First-principles data

| compound | space group | theory | V/N [A^3/atom] |
|---|---|---|---|
| orthorhombic HfCuAg2 | Cmcm, #63 | DFT (r2SCAN) | 16.9 |
| rhombohedral NaOsO3 | R-3, #148 | DFT (r2SCAN) | 12.5 |